DFT results

When NiAs-type MoN (P63/mmc) (+2.25% shear strain between [1-100] and [11-20]) is calculated with DFT (PBEsol), the electronic density of states near the Fermi level (within about 0.2 eV) is 0.473 states/eV per atom, the mean Fermi velocity ⟨vF⟩ is 6.982 10⁵ m/s, the strain energy is 3.200 meV/atom and the σ_shear is 4.733 GPa.
We ran GFN1-xTB (tight binding) on ZrWS4 (P2/m, no. 10) (at 1.5 GPa) (remark: doubtful: it relaxed to a cell whose proportions differ from the given one's by over 8%) and found that its electronic density of states near the Fermi level (within about 0.2 eV) is 0.869 states/eV per atom.
When HfSnS4 (Cmmm) is calculated with DFT (PBE), the electronic density of states near the Fermi level (within about 0.2 eV) is 0.105 states/eV per atom.
We ran DFT (PBE) on TiTa3NbC5 (Imm2, no. 44) (+1.5% uniaxial strain along [001], other dimensions held) and found that its electronic density of states near the Fermi level (within about 0.2 eV) is 0.318 states/eV per atom, its strain energy is 4.239 meV/atom and its uniaxial tensile stress (negative in compression) is 8.238 GPa.
We ran DFT (r2SCAN) on Zr2Ir (I4/mcm, no. 140) (+1% biaxial strain in the (001) plane) and found that its electronic density of states near the Fermi level (within about 0.2 eV) is 1.020 states/eV per atom, its strain energy is 3.908 meV/atom and its mean in-plane stress σ∥ (positive = tensile) is 2.972 GPa.
When a nanosheet of HfZrTaS6 (+3% biaxial strain in its plane) is calculated with DFT (r2SCAN), the electronic density of states near the Fermi level (within about 0.2 eV) is 0.395 states/eV per atom.
When BeNi (Pm-3m) (+1.6% biaxial strain in the (001) plane) is calculated with DFT (PBEsol), the electronic density of states near the Fermi level (within about 0.2 eV) is 0.444 states/eV per atom, the mean Fermi velocity ⟨vF⟩ is 4.921 10⁵ m/s, the strain energy is 2.344 meV/atom and the mean in-plane stress σ∥ (positive = tensile) is 3.770 GPa.
When CoPdSi2 (P2_1, no. 4) (-4.5% biaxial strain in the (001) plane, other dimensions held) is calculated with revTPSS, the electronic density of states near the Fermi level (within about 0.2 eV) is 0.362 states/eV per atom.
We ran DFT (LDA) on ZrTaTi2Si4 (Pmmm) (-3.6% biaxial strain in the (100) plane) and found that its electronic density of states near the Fermi level (within about 0.2 eV) is 0.571 states/eV per atom, its strain energy is 27.38 meV/atom and its mean in-plane stress σ∥ (positive = tensile) is -7.913 GPa.
We ran MS2 on TiW2ZrSi4 (Pmm2, no. 25) and found that its electronic density of states near the Fermi level (within about 0.2 eV) is 0.435 states/eV per atom.
When La2Mn2I (P-6m2) (+1.5% shear strain between [1-100] and [0001]) is calculated with DFT (PBEsol), the electronic density of states near the Fermi level (within about 0.2 eV) is 1.099 states/eV per atom, the strain energy is 0.557 meV/atom and the σ_shear is 0.476 GPa.
We ran AM05 on Hf3TiN4 (Pm-3m, no. 221) (+1% uniaxial strain along [111]) and found that its electronic density of states near the Fermi level (within about 0.2 eV) is 0.384 states/eV per atom.